SrLi [P4/mmm] / PET-OMAD-S (machine-learned potential) / volume: 36 A^3/atom
Pb3HgS2Te2 [P3m1] / r²SCAN / volume: 37 A^3/atom
In4GaAl3P8 [I-4m2] / PET-MAD-S 1.6+D3(BJ) (machine-learned potential) / volume: 23 A^3/atom
TiCu2Sn [P4/mmm] / vdW-DF-cx / volume: 15 A^3/atom
PbAgO2 [P4/mmm] / GGA-PBEsol / volume: 15 A^3/atom
ordered Mg0.5Zn0.5Ge0.5Si0.5P2 [I-4] / SevenNet-l3i5 (machine-learned potential) / volume: 21 A^3/atom
ordered Ge0.5Si2.5N4 [F-43m] / r²SCAN / volume: 9 A^3/atom
Ga4P3As [P3m1], -1% biaxial strain in the (11-20) plane / PBEsol+D3(BJ) / volume: 20 A^3/atom
Ti4TaMo3Al2 [P4mm] / r²SCAN / volume: 16 A^3/atom
ordered Ba0.5Ca0.5IrN [P-4m2] / r²SCAN / volume: 19 A^3/atom
LaAu2Cd2 [I4/mmm] / r²SCAN / volume: 23 A^3/atom
Nb3Cu2 [I4/mmm] / SevenNet-l3i5 (machine-learned potential) / volume: 16 A^3/atom
MnCoPtAl [F-43m] / r²SCAN / volume: 13 A^3/atom
PdNiIn [P4/nmm] / r²SCAN / volume: 16 A^3/atom
NaAsSe3 [C2/m] / r²SCAN / volume: 28 A^3/atom
Li2AgAsS4 [I-42m] / r²SCAN / volume: 21 A^3/atom